First-principles data

TiN (space group Fm-3m), free-standing 0.75 nm diameter [110] nanowire, 14 atoms per repeat, as Ti7N7; RPBE on rescaled r2SCAN geometries (remark: not checked against measurements); excess energy over the bulk crystal (0 K) 0.734 eV/atom; excess energy per nominal surface area (0 K) 2.28 J/m²
tetragonal titanium aluminide (space group P4/mmm, tetragonal), substrate-free layer, 0.7 nm thick, parallel to the (110) plane, indices of the four-atom cell, 5 atomic layers, both faces Al-terminated; DFT (r2SCAN) (remark: not checked against measurements; magnetic here, unlike the bulk, perhaps spuriously); excess energy over the bulk crystal (0 K, surplus atoms referred to Al metal) 0.384 eV/atom; excess energy per nominal surface area (0 K, surplus atoms referred to Al metal) 1.35 J/m²
RuSi (space group Pm-3m), free-standing 0.78 nm diameter [110] nanowire, 16 atoms per repeat, as Ru8Si8; PBEsol on rescaled r2SCAN geometries (remark: not checked against measurements); excess energy over the bulk crystal (0 K) 1.063 eV/atom; excess energy per nominal surface area (0 K) 2.70 J/m²
hexagonal tantalum nitride (space group P-6m2, hexagonal), substrate-free layer, 0.51 nm thick, parallel to the (10-10) plane, 4 atomic layers, unlike faces with the top one Ta-terminated; RPBE on rescaled r2SCAN geometries (remark: not checked against measurements); excess energy over the bulk crystal (0 K) 0.668 eV/atom; excess energy per nominal surface area (0 K) 2.48 J/m²
Ir (space group Fm-3m), free-standing 0.44 nm thick (111) film, 2 atomic layers; DFT (r2SCAN) (remark: not checked against measurements); excess energy over the bulk crystal (0 K) 1.013 eV/atom; excess energy per nominal surface area (0 K) 2.52 J/m²
cubic cobalt monosilicide (space group P2_13, cubic), free-standing wire, 0.59 nm across and running along [111],, 20 atoms per repeat, as Co10Si10; DFT (r2SCAN) (remark: not checked against measurements; magnetic here, unlike the bulk, perhaps spuriously); excess energy over the bulk crystal (0 K) 1.164 eV/atom; excess energy per nominal surface area (0 K) 2.63 J/m²
tetragonal molybdenum disilicide (space group I4/mmm, tetragonal), substrate-free layer, 1.19 nm thick, parallel to the (101) plane, 12 atomic layers, both faces Si-terminated and cut 0.99 Å above the next Mo layer; PBEsol on rescaled r2SCAN geometries (remark: not checked against measurements); excess energy over the bulk crystal (0 K) 0.354 eV/atom; excess energy per nominal surface area (0 K) 2.53 J/m²
hexagonal cobalt (space group P6_3/mmc, hexagonal), free-standing wire, 0.45 nm across and running along [0001],, 6 atoms per repeat; DFT (PBEsol) (remark: not checked against measurements); excess energy over the bulk crystal (0 K) 1.767 eV/atom; excess energy per nominal surface area (0 K) 3.06 J/m²
cubic cobalt disilicide (space group Fm-3m, cubic), free-standing wire, 1.64 nm across and running along [100],, 90 atoms per repeat, as Co30Si60; DFT (r2SCAN) (remark: not checked against measurements; partly reconstructed from the ideal cut); excess energy over the bulk crystal (0 K) 0.413 eV/atom; excess energy per nominal surface area (0 K) 2.18 J/m²
Al (space group Fm-3m), free-standing 1.27 nm diameter [111] nanowire, 55 atoms per repeat; DFT (r2SCAN) (remark: not checked against measurements); excess energy over the bulk crystal (0 K) 0.359 eV/atom; excess energy per nominal surface area (0 K) 1.15 J/m²
MoP (space group P-6m2), free-standing 0.58 nm diameter [2-1-10] nanowire, 6 atoms per repeat, as Mo3P3; RPBE on rescaled r2SCAN geometries (remark: not checked against measurements); excess energy over the bulk crystal (0 K) 1.211 eV/atom; excess energy per nominal surface area (0 K) 1.94 J/m²
tetragonal niobium arsenide (space group I4_1md, tetragonal), substrate-free layer, 1.13 nm thick, parallel to the (112) plane, 10 atomic layers, unlike faces with the top one Nb-terminated; PBEsol on rescaled r2SCAN geometries (remark: not checked against measurements); excess energy over the bulk crystal (0 K) 0.396 eV/atom; excess energy per nominal surface area (0 K) 2.06 J/m²
orthorhombic titanium monosilicide (space group Pnma, orthorhombic), substrate-free layer, 1.3 nm thick, parallel to the (100) plane, 16 atomic layers, both faces Ti-terminated and cut 0.86 Å above the next Si layer; DFT (r2SCAN) (remark: not checked against measurements); excess energy over the bulk crystal (0 K) 0.349 eV/atom; excess energy per nominal surface area (0 K) 2.47 J/m²
orthorhombic platinum silicide (space group Pnma, orthorhombic), substrate-free layer, 0.18 nm thick, parallel to the (010) plane, 1 atomic layer; PBEsol on rescaled r2SCAN geometries (remark: not checked against measurements; as cut, the layer is separate chains rather than a bonded sheet; partly reconstructed from the ideal cut); excess energy over the bulk crystal (0 K) 1.900 eV/atom; excess energy per nominal surface area (0 K) 1.84 J/m²
tetragonal niobium phosphide (space group I4_1md, tetragonal), free-standing wire, 0.42 nm across and running along [110],, 4 atoms per repeat, as Nb2P2; PBEsol on rescaled r2SCAN geometries (remark: not checked against measurements; the relaxation wasn't fully converged); excess energy over the bulk crystal (0 K) 2.143 eV/atom; excess energy per nominal surface area (0 K) 2.26 J/m²
cubic intermetallic IrAl (space group Pm-3m, cubic), free-standing wire, 0.96 nm across and running along [100],, 16 atoms per repeat, as Al8Ir8; DFT (r2SCAN) (remark: not checked against measurements); excess energy over the bulk crystal (0 K) 0.885 eV/atom; excess energy per nominal surface area (0 K) 2.52 J/m²
Au (space group Fm-3m), free-standing 0.57 nm diameter [100] nanowire, 6 atoms per repeat; PBEsol on rescaled r2SCAN geometries (remark: not checked against measurements; partly reconstructed from the ideal cut); excess energy over the bulk crystal (0 K) 1.020 eV/atom; excess energy per nominal surface area (0 K) 1.35 J/m²
Ru (space group P63/mmc), free-standing 0.8 nm diameter [0001] nanowire, 16 atoms per repeat; RPBE on rescaled r2SCAN geometries (remark: not checked against measurements); excess energy over the bulk crystal (0 K) 1.310 eV/atom; excess energy per nominal surface area (0 K) 3.05 J/m²
cubic copper (space group Fm-3m, cubic), substrate-free layer, 5.01 nm thick, parallel to the (100) plane, 28 atomic layers; RPBE on rescaled r2SCAN geometries (remark: not checked against measurements); excess energy over the bulk crystal (0 K) 0.036 eV/atom; excess energy per nominal surface area (0 K) 1.21 J/m²
cubic cobalt aluminide (space group Pm-3m, cubic), substrate-free layer, 3.99 nm thick, parallel to the (110) plane, 20 atomic layers; DFT (PBEsol) (remark: not checked against measurements); excess energy over the bulk crystal (0 K) 0.084 eV/atom; excess energy per nominal surface area (0 K) 2.40 J/m²
cubic nickel disilicide (space group Fm-3m, cubic), substrate-free layer, 0.76 nm thick, parallel to the (110) plane, 4 atomic layers; PBEsol on rescaled r2SCAN geometries (remark: not checked against measurements); excess energy over the bulk crystal (0 K) 0.285 eV/atom; excess energy per nominal surface area (0 K) 1.33 J/m²
cubic tantalum (space group Im-3m, cubic), substrate-free layer, 0.7 nm thick, parallel to the (110) plane, 3 atomic layers; PBEsol on rescaled r2SCAN geometries (remark: not checked against measurements); excess energy over the bulk crystal (0 K) 0.826 eV/atom; excess energy per nominal surface area (0 K) 2.61 J/m²
cubic platinum (space group Fm-3m, cubic), free-standing wire, 1.72 nm across and running along [110],, 43 atoms per repeat; r2SCAN on rescaled PBEsol geometries (remark: not checked against measurements); excess energy over the bulk crystal (0 K) 0.416 eV/atom; excess energy per nominal surface area (0 K) 1.89 J/m²
orthorhombic nickel monosilicide (space group Pnma, orthorhombic), free-standing wire, 0.8 nm across and running along [010],, 14 atoms per repeat, as Ni7Si7; DFT (r2SCAN) (remark: not checked against measurements; partly reconstructed from the ideal cut; magnetic here, unlike the bulk, perhaps spuriously); excess energy over the bulk crystal (0 K) 0.772 eV/atom; excess energy per nominal surface area (0 K) 2.07 J/m²
cubic tungsten (space group Im-3m, cubic), free-standing wire, 1.65 nm across and running along [111],, 37 atoms per repeat; RPBE on rescaled r2SCAN geometries (remark: not checked against measurements); excess energy over the bulk crystal (0 K) 0.795 eV/atom; excess energy per nominal surface area (0 K) 3.25 J/m²
cubic zirconium nitride (space group Fm-3m, cubic), substrate-free layer, 1.19 nm thick, parallel to the (111) plane, 9 atomic layers, both faces Zr-terminated; PBEsol on rescaled r2SCAN geometries (remark: not checked against measurements); excess energy over the bulk crystal (0 K, surplus atoms referred to Zr metal) 0.243 eV/atom; excess energy per nominal surface area (0 K, surplus atoms referred to Zr metal) 1.96 J/m²
cubic rhodium aluminide (space group Pm-3m, cubic), substrate-free layer, 2.32 nm thick, parallel to the (110) plane, 11 atomic layers; DFT (r2SCAN) (remark: not checked against measurements); excess energy over the bulk crystal (0 K) 0.140 eV/atom; excess energy per nominal surface area (0 K) 1.96 J/m²
RuAl (space group Pm-3m), free-standing 1.2 nm diameter [110] nanowire, 36 atoms per repeat, as Al18Ru18; DFT (r2SCAN) (remark: not checked against measurements; magnetic here, unlike the bulk, perhaps spuriously); excess energy over the bulk crystal (0 K) 0.768 eV/atom; excess energy per nominal surface area (0 K) 2.78 J/m²
cubic nickel monoaluminide (space group Pm-3m, cubic), substrate-free layer, 0.41 nm thick, parallel to the (111) plane, 5 atomic layers, both faces Al-terminated; DFT (r2SCAN) (remark: not checked against measurements); excess energy over the bulk crystal (0 K, surplus atoms referred to Al metal) 0.550 eV/atom; excess energy per nominal surface area (0 K, surplus atoms referred to Al metal) 1.55 J/m²
cubic silver (space group Fm-3m, cubic), substrate-free layer, 0.47 nm thick, parallel to the (111) plane, 2 atomic layers; DFT (r2SCAN) (remark: not checked against measurements); excess energy over the bulk crystal (0 K) 0.411 eV/atom; excess energy per nominal surface area (0 K) 0.90 J/m²
Nb (space group Im-3m), free-standing 0.48 nm thick (111) film, 5 atomic layers; RPBE on rescaled r2SCAN geometries (remark: not checked against measurements); excess energy over the bulk crystal (0 K) 1.052 eV/atom; excess energy per nominal surface area (0 K) 2.18 J/m²
tetragonal tungsten disilicide (space group I4/mmm, tetragonal), free-standing wire, 0.63 nm across and running along [001],, 18 atoms per repeat, as W6Si12; DFT (r2SCAN) (remark: not checked against measurements); excess energy over the bulk crystal (0 K) 1.314 eV/atom; excess energy per nominal surface area (0 K) 2.46 J/m²